amorphous Si3N4 with surface densities of 4.3 NH2 and 4.3 NH per nm², reaction BuNH2 → C4H10N* + H* (by N-H scission, opening one of the surface's Si-N bonds; BuNH2 = butylamine), lateral cell area: 1.16 nm² by r²SCAN+rVV10 (remark: not checked against measurements; its edge-sharing tetrahedra may be unusually reactive; one patch of a glass that a learned potential made; the slab has a lower form) => reaction energy to the adsorbed products, relative to the separated reactants -0.68 eV
HF adsorbed on AlN(0001) with OH on 3/4 of the top Al atoms and H2O on the remaining 1/4, undissociated, 1.00 molecules/nm² by r²SCAN+rVV10 (remark: not checked against measurements; the slab has an unscreened polarization field; the surface is metastable, as it has a lower form; at best metastable, as a reacted form is lower in r2SCAN+rVV10) => E_ads (negative for stable adsorption) -0.94 eV
ZrO2:Ni (Pca2₁, 9.38% cation-site substitution, 4.69% of O sites vacant for charge balance), fully relaxed, one Zr29Ni3O61 special quasirandom structure (SQS), single-domain, x_1 along the long axis and x_3 along P, with P referenced to fluorite by HSE06 (remark: not checked against measurements) => piezoelectric coefficient d33 -0.7 pm/V, piezoelectric coefficient d31 0.3 pm/V, piezoelectric coefficient d32 -3.2 pm/V, piezoelectric coefficient d15 1.9 pm/V, piezoelectric coefficient d24 12.5 pm/V, effective thin-film piezoelectric constant d33,f, clamped in plane, along c -1.65 pm/V
interstitial-type O defect near the boundary of non-crystalline Al2O3 on non-crystalline InGaZnO4, site in a-InGaZnO4 at 1.5 Å from interface no. 1, bound to 1 O in the +2 state and to 1 Al plus 1 Ga in the -2 state by HSE06 (remark: one site in one model; includes a wider rearrangement of the stack; the defect moves or rebonds away from this site; not converged with the cell's size; its depth differs with its charge; this method missed its lab check) => U_eff = E(q+1) + E(q−1) − 2E(q) at q = -1 -2.64 eV
GaN (wurtzite), Y content 33.3% of cation sites, (0001) thin film under -1% biaxial strain, one quasirandom Ga32Y16N48 supercell by PBEsol (remark: not checked against measurements) => ε_11^S (static, ⊥ c) 12.04, static dielectric constant parallel to c at constant strain, ε_∥^S 14.99
gaseous LaCl2 by PBE0-D3(BJ) => d(La-Cl), centre to ligand 2.543 angstrom, partial charge on the central La from IAO population analysis 0.72 e, QTAIM charge on the central La 1.41 e
O vacancy binding two H atoms in amorphous In-Zn-O (In:Zn = 5:1), site mean by HSE06 (relaxed in HSE06) (remark: a learned potential made the glass; not checked against measurements) => lowest elementary-step migration energy of metal-bound H to another metal, charge 0 0.72 eV
amorphous TiO2, reaction Ti-O + HF → Ti-F + H-O of one molecule with one Ti-O bond, at one 1.92 Å bond picked as typical, with the attacked Ti bonded to 6 O, and the leaving O to 3 Ti at angles of 97° and 155° to the bond, in the product by r²SCAN+rVV10 (remark: a learned potential made the glass; the molecule splits at another bond first; the attacked bond doesn't fully break) => QTAIM charge of the attacked Ti center 2.36 e, q_Bader(leaving O) -1.26 e, partial charge (Bader) on the molecule's F -0.70 e, Bader effective charge of the H atom that undergoes transfer 0.64 e
Ge (Fd-3m) with As on 0.781% of the Ge sites (3.4×10²⁰ cm⁻³), periodic array of neutral dopants, at the undoped r2SCAN lattice, no spin-orbit coupling, conduction band edge taken at L by HSE06 on r²SCAN geometries (remark: not checked against measurements) => energy of the Γ valley above the CBM (undoped) -0.041 eV, doping shift ΔE_Γ − ΔE_c of the CB valley at Γ relative to the band edge -0.021 eV, CBM-referenced energy of the pristine host's conduction valley at 0.81 of the Γ→X path 0.322 eV, change in E_valley − E_c on doping for the conduction valley at k = 0.81 ΓX 0.014 eV
Co(CO)4 on the Co-precovered (20.5 atoms nm⁻²), Co/Si-terminated CoSi(100) surface, simulation cell of 1.17 nm² in the surface plane by rev-vdW-DF2 (remark: an adsorbed state may be short-lived; it may split as it lands) => sum of net atomic Bader charges over the adsorbate -1.54 e, adsorption-induced work function change 0.62 eV, wavenumber of the stiffest harmonic adsorbate mode 2038 1/cm
gaseous FeF by r²SCAN-D4//PBE0-D3(BJ) (remark: a ground state's spin is unsure) => energy of the broken-symmetry quartet relative to the sextet 28.3 kJ/mol
Rh adatom on free-standing 1H-MoS2 monolayer with a MoS_3 vacancy cut from the upper face, one Mo removed with three of its S neighbours by r²SCAN+rVV10 (remark: this method missed its lab check) => binding energy at the global-minimum site with respect to the free atom, positive if bound 6.67 eV, formation energy at the most stable site, referenced to bulk Rh -0.88 eV, lowest-energy-site energy with respect to an adatom on the pristine monolayer -3.68 eV